Calculated properties

Calculations on a scandium-on-tungsten substitution in C40 WSi2 (1 in 9) with PBEsol yield a substitutional energy of -0.52 eV.

With HSE06+D3(BJ), we obtain for Sb substituting for Sn (site 2 of 2) in Sn2PtS3Se3 (space group P3m1) (1 in 8) a substitutional energy of 1.16 eV.

Calculations on P substituting for O (site 4 of 4) in RbSO4F (space group P-1) (1 in 16) with r²SCAN yield a substitutional energy of -0.38 eV.

With r2SCAN+D3(BJ), we obtain for an antimony-on-phosphorus substitution (site 2 of 2) in CsSiP2O7F (space group P21) (1 in 8) (remark: doubtful: the cell isn't fully relaxed) a substitutional energy of 5.19 eV.

Calculations on an iron-on-chromium substitution (site 2 of 3) in Cr5B6 (space group Cmmm) (1 in 20) with PBEsol yield a substitutional energy of 0.48 eV.

Calculations on a magnesium-on-aluminum substitution in Al2GaInN4 (space group I-42m) (1 in 8) with HSE06 yield a substitutional energy of 3.67 eV.

Calculations on a hafnium-on-scandium substitution in rocksalt ScS (1 in 16) with PET-MAD-S 1.6 (machine-learned potential) yield a substitutional energy of 1.51 eV.

With r²SCAN, we obtain for a niobium-on-tungsten substitution (next to 3 Mo, 4 Ta and 7 W) in MoW4Ta2 (space group R-3m) (1 in 16) a substitutional energy of 0.13 eV.

With LAK, we obtain for a strontium-on-potassium substitution in double perovskite AlLiK2H6 (1 in 8) (remark: doubtful) a substitutional energy of 0.59 eV.

Calculations on a tin-on-gallium substitution in AlGa2Pt2 (space group P-3m1) (1 in 18) with r²SCAN yield a substitutional energy of 0.78 eV.

Calculations on a strontium-on-yttrium substitution in Zn3Ni2Y (space group P6/mmm) (1 in 6) with r2SCAN+SOC yield a substitutional energy of 1.31 eV.

Calculations on a chlorine-on-sulfur substitution in La2BaS4 (space group I-42d) (1 in 16) with r²SCAN yield a substitutional energy of 0.57 eV.

With HSE06, we obtain for Fe substituting for As in Cu3AsS4 (space group Pmn21) (1 in 4) a substitutional energy of 0.09 eV.

With PET-OMat-S (machine-learned potential), we obtain for a carbon-on-silicon substitution in β-MoSi2 (space group P6222) (1 in 18) a substitutional energy of 3.59 eV.

Calculations on a mercury-on-aluminum substitution (site 2 of 2) in D022 Al3V (1 in 27) with HSE06 yield a substitutional energy of 1.49 eV.

Calculations on a phosphorus-on-tellurium substitution (site 2 of 5) in Cd2Pb5Se2Te5 (space group Cm) (1 in 15) with WC (remark: doubtful: it includes the strain energy of another functional's geometry) yield a substitutional energy of 1.29 eV.

With HSE06, we obtain for a germanium-on-arsenic substitution (site 1 of 2) in Ga4As3Bi (space group C2) (1 in 18) (remark: doubtful) a substitutional energy of 0.96 eV.

With HSE06, we obtain for a germanium-on-oxygen substitution (4-fold site) in Ga2Ca2O5 (space group Ima2) (1 in 20) a substitutional energy of 8.90 eV.

Calculations on a rhenium-on-silver substitution in AgNCO (space group P21/m) (1 in 8) with r2SCAN+rVV10 yield a substitutional energy of 3.74 eV.

With HSE06, we obtain for a bromine-on-chlorine substitution (next to 1 Na and 1 Sc) in In2ScNaCl6 (space group R3) (1 in 18) (remark: doubtful: it includes the strain energy of another functional's geometry) a substitutional energy of 0.37 eV.

Calculations on a beryllium-on-copper substitution in wurtzite-stannite Cu2MgSiSe4 (1 in 8) with SevenNet-0+D3(BJ) (machine-learned potential) yield a substitutional energy of -0.71 eV.

With r²SCAN, we obtain for a lutetium-on-scandium substitution in Al4Pd5Sc (space group P4/mmm) (1 in 4) a substitutional energy of 0.16 eV.

With r2SCAN+rVV10, we obtain for an indium-on-magnesium substitution in ordered Mg0.5Zn1.5Ga (space group Immm) (1 in 6) (remark: doubtful: it includes the strain energy of another functional's geometry) a substitutional energy of 1.03 eV.

With SOGGA, we obtain for Te substituting for Sb in Cs2AuSb (space group Cmcm) (1 in 8) (remark: doubtful: it includes the strain energy of another functional's geometry) a substitutional energy of -0.04 eV.